Task: estimate the r2SCAN+rVV10 result for SiMe3(OMe) adsorbed on Ru(0001), with a quarter layer of O in hcp hollows (2×2) (molecular adsorbate, areal density 0.99 nm⁻²).
Answer: shortest adsorbate–surface H–Ru distance 2.08 Å, largest change in Si-O bond length on adsorption 0.028 Å, largest change in C-H bond length on adsorption 0.027 Å and largest change in C-O bond length on adsorption 0.018 Å